Calculated properties

Within r2SCAN, a neutral Ga vacancy (next to 1 Ga and 3 P) in Ga3P2As [C2/m] (36-atom cell, from the pure elements) is found to have a formation energy of 3.22 eV.